Calculated properties

orthorhombic Al₄PdBa (Cmcm) was studied in r²SCAN, where its ω_p equals 4.33 eV, its square root of the mean-square Fermi velocity equals 6.98 ×10⁵ m/s, its resistivity–mean free path product (ρλ) equals 19.6 ×10⁻¹⁶ Ω m², its smallest intraband plasma frequency equals 2.93 eV, its max. plasma freq. equals 5.62 eV and its ρ_0λ along the best axis equals 11.6 ×10⁻¹⁶ Ω m².
tetragonal GaPd₂Ca₅ (I4/mcm) was studied in r²SCAN, where its ω_p equals 2.13 eV, its square root of the mean-square Fermi velocity equals 4.18 ×10⁵ m/s, its resistivity–mean free path product (ρλ) equals 48.1 ×10⁻¹⁶ Ω m², its smallest intraband plasma frequency equals 1.98 eV, its max. plasma freq. equals 2.20 eV and its ρ_0λ along the best axis equals 45.1 ×10⁻¹⁶ Ω m².
orthorhombic Ga₂RuY (Pnma) was studied in r²SCAN, where its ω_p equals 1.83 eV, its square root of the mean-square Fermi velocity equals 2.59 ×10⁵ m/s, its resistivity–mean free path product (ρλ) equals 42.3 ×10⁻¹⁶ Ω m², its smallest intraband plasma frequency equals 1.20 eV, its max. plasma freq. equals 2.66 eV and its ρ_0λ along the best axis equals 20.8 ×10⁻¹⁶ Ω m².
Rb2Pd3P2 (C2) was studied in r²SCAN+rVV10, where its ω_p equals 2.81 eV, its square root of the mean-square Fermi velocity equals 4.18 ×10⁵ m/s, its resistivity–mean free path product (ρλ) equals 28.6 ×10⁻¹⁶ Ω m², its smallest intraband plasma frequency equals 0.51 eV, its max. plasma freq. equals 3.89 eV and its ρ_0λ along the best axis equals 16.0 ×10⁻¹⁶ Ω m².
Within r²SCAN, SrNb3S6 (P63/mcm) is found to have an ω_p of 2.00 eV, a square root of the mean-square Fermi velocity of 2.93 ×10⁵ m/s, a resistivity–mean free path product (ρλ) of 37.6 ×10⁻¹⁶ Ω m², a smallest intraband plasma frequency of 0.65 eV, a max. plasma freq. of 2.40 eV and a ρ_0λ along the best axis of 26.5 ×10⁻¹⁶ Ω m².
La2MgRh3Ga4 (P-4m2) was studied in r²SCAN, where its ω_p equals 3.86 eV, its square root of the mean-square Fermi velocity equals 3.91 ×10⁵ m/s, its resistivity–mean free path product (ρλ) equals 13.7 ×10⁻¹⁶ Ω m², its smallest intraband plasma frequency equals 2.20 eV, its max. plasma freq. equals 4.46 eV and its ρ_0λ along the best axis equals 10.4 ×10⁻¹⁶ Ω m².
Within r²SCAN, monoclinic Nb₇As₄ (C2/m) is found to have an ω_p of 2.56 eV, a square root of the mean-square Fermi velocity of 2.79 ×10⁵ m/s, a resistivity–mean free path product (ρλ) of 22.8 ×10⁻¹⁶ Ω m², a smallest intraband plasma frequency of 2.22 eV, a max. plasma freq. of 3.01 eV and a ρ_0λ along the best axis of 17.3 ×10⁻¹⁶ Ω m².
Within r²SCAN, Cu2P3O10 (P21/m) is found to have an ω_p of 0.34 eV, a square root of the mean-square Fermi velocity of 0.74 ×10⁵ m/s, a resistivity–mean free path product (ρλ) of 328 ×10⁻¹⁶ Ω m², a smallest intraband plasma frequency of 0.22 eV, a max. plasma freq. of 0.48 eV and a ρ_0λ along the best axis of 186 ×10⁻¹⁶ Ω m².
orthorhombic NiCr₃B₂ (Fmm2) was studied in r²SCAN, where its ω_p equals 1.56 eV, its square root of the mean-square Fermi velocity equals 1.55 ×10⁵ m/s, its resistivity–mean free path product (ρλ) equals 33.3 ×10⁻¹⁶ Ω m², its smallest intraband plasma frequency equals 1.19 eV, its max. plasma freq. equals 1.73 eV and its ρ_0λ along the best axis equals 27.5 ×10⁻¹⁶ Ω m².
cubic ZnCuMgY (F4̄3m) was studied in r²SCAN, where its ω_p equals 5.08 eV, its square root of the mean-square Fermi velocity equals 6.48 ×10⁵ m/s and its resistivity–mean free path product (ρλ) equals 13.1 ×10⁻¹⁶ Ω m².
Within r²SCAN, WFe14Al (P4/mmm) is found to have an ω_p of 3.09 eV, a square root of the mean-square Fermi velocity of 2.94 ×10⁵ m/s, a resistivity–mean free path product (ρλ) of 17.6 ×10⁻¹⁶ Ω m², a smallest intraband plasma frequency of 3.04 eV, a max. plasma freq. of 3.12 eV and a ρ_0λ along the best axis of 17.1 ×10⁻¹⁶ Ω m².
orthorhombic Y₃TeO₇ (Cmcm) was studied in r²SCAN, where its ω_p equals 1.39 eV, its square root of the mean-square Fermi velocity equals 2.68 ×10⁵ m/s, its resistivity–mean free path product (ρλ) equals 70.2 ×10⁻¹⁶ Ω m², its smallest intraband plasma frequency equals 0.55 eV, its max. plasma freq. equals 2.23 eV and its ρ_0λ along the best axis equals 27.7 ×10⁻¹⁶ Ω m².